DFT results

At the r²SCAN+SOC level, neutral Ti_Ta (site 2 of 3) in tantalum titanium carbide (Ta2TiC3) [Pmmm] (48-atom cell, μi = μi(pure element)) (remark: doubtful: it includes the strain energy of another functional's geometry) shows a formation energy of -0.62 eV.

At the PBEsol+SOC level, the (001) face of holmium titanium germanide (HoTiGe) [P4/nmm] (t_film = 7.6 Å) shows a work function of 2.80 eV.

According to GGA-PBEsol, Pt_Pd in YPdAu4 intermetallic [R3m] (doped with 25% platinum) has a density of states within about 0.4 eV of the Fermi level of 0.418 states/eV per atom.

At the MACE-MPA-0 (machine-learned potential) level, the (001) face of molybdenum platinum nitride (Mo3Pt2N) [P4132] (t_film = 5.1 Å) shows a surface energy of 2.47 J/m².

At the r²SCAN level, Au_Rh in RhCo3 intermetallic [Pm-3m] (1 of 8 replaced) shows a density of states within about 0.4 eV of the Fermi level of 0.773 states/eV per atom, a spin polarisation near the Fermi level of -64.54 % and a largest spin moment on one atom of 2.098 μB.

According to LDA, LaAuInGa2 intermetallic [Imm2] has a density of states within about 0.2 eV of the Fermi level of 0.302 states/eV per atom.

At the r²SCAN+D3(BJ) level, Ag2SnSTe2 [Cmc21] shows a theoretical band gap of 0.19 eV.

According to vdW-DF2, Sn_Sb in Nb3Sb2Te5 [I-43m] (1 of 8 replaced) has a net spin moment of the cell of 0.996 μB and a largest spin moment on one atom of 0.139 μB.

At the r²SCAN level, the (001) face of yttrium gallium telluride (Y2GaTe) [Cmcm] (t_film = 6.2 Å) shows a density of states within about 0.2 eV of the Fermi level of 1.055 states/eV per atom.

At the PET-OMAD-S (machine-learned potential) level, NbPd3Zn2 intermetallic [P4/mmm] (remark: without LO-TO splitting) shows a highest zone-center phonon of 208 cm⁻¹.

According to r²SCAN, neutral V_O in Cd2OS [Cmc21] (32-atom simulation cell) has a mean outward shift of the defect site's first shell of neighbours of -0.138 Å and a largest shift of a host atom of 0.414 Å.

According to HSE, the (110) face of Tl2Cu2GeTe4 [Fmm2] (t_film = 8.3 Å) has a theoretical smallest direct gap of 1.586 eV.